Computed values

transition-state theory on ωB97M-V//r2SCAN+rVV10 gives bis(ethylcyclopentadienyl)ruthenium adsorbed on a full inhibitor layer of butanoic acid (bound by nPrCOOH + OH* → C4H7O2* + H2O; 3.4 per nm²) on a-SiO2 (4.1 OH/nm²) (cell footprint 1.45 nm²) (remark: not checked against measurements; one patch of a glass that a learned potential made; the slab has a lower form; with estimated vibrations) an Arrhenius activation energy for molecular desorption (250 °C) of 0.88 eV, a log10(k_des/s⁻¹) for molecular desorption at 150 °C of 7.7, a log10(k_des/s⁻¹) for molecular desorption at 250 °C of 9.8 and a log10(k_des/s⁻¹) for molecular desorption at 350 °C of 11.1.